Simulation summary

| formula | system | functional | remark | lowest formation energy plus long-range migration barrier (charge +1) [eV] |
|---|---|---|---|---|
| H_i in a-In-Sn-O (In:Sn = 5:1) | Δμ = 0 relative to ½H2, E_F = CBM, sample 1 with 155 atoms | HISS | a learned potential made the glass; the activation energy is too high, to judge by measurements on In-Ga-Zn oxides | 0.14 |
| hydrogen interstitial (H_i) in a-In-Ga-Zn-O with In:Ga:Zn = 3:1:2 | Δμ = 0 relative to ½H2, E_F = CBM, sample 7 with 168 atoms | HSE06 (relaxed in HSE06) | a learned potential made the glass; the activation energy is too high, to judge by measurements | 0.09 |
| H_i in a-In-Ga-O (In:Ga = 1:5) | Δμ = 0 relative to ½H2, E_F = CBM, sample 3 with 180 atoms | r²SCAN | a learned potential made the glass; the activation energy is too high, to judge by measurements | 0.36 |
| hydrogen interstitial (H_i) in a-In-Al-Zn-O with In:Al:Zn = 3:1:2 | Δμ = 0 relative to ½H2, E_F = CBM, sample 6 with 154 atoms | r²SCAN | a learned potential made the glass; the activation energy is too high, to judge by measurements on In-Ga-Zn oxides | 0.03 |
| hydrogen interstitial (H_i) in a-In-W-Zn-O with In:W:Zn = 3:1:2 | Δμ = 0 relative to ½H2, E_F = CBM, sample 4 with 155 atoms | HSE06 | a learned potential made the glass; the activation energy is too high, to judge by measurements on In-Ga-Zn oxides | 0.58 |
| interstitial H in amorphous SnO2 | 156-atom sample no. 5, Fermi level at the conduction band minimum, against ½H2 | r²SCAN | a learned potential made the glass; the activation energy is too high, to judge by measurements on In-Ga-Zn oxides | -0.74 |
| interstitial H in amorphous In-Ti oxide (In:Ti = 5:1) | 155-atom sample no. 6, Fermi level at the conduction band minimum, against ½H2 | DD-PBE0 | a learned potential made the glass; the activation energy is too high, to judge by measurements on In-Ga-Zn oxides | 0.50 |
| hydrogen interstitial (H_i) in a-In-Ga-Zn-O with In:Ga:Zn = 1:4:1 | Δμ = 0 relative to ½H2, E_F = CBM, sample 8 with 174 atoms | DD-PBE0 | a learned potential made the glass; the activation energy is too high, to judge by measurements | 1.26 |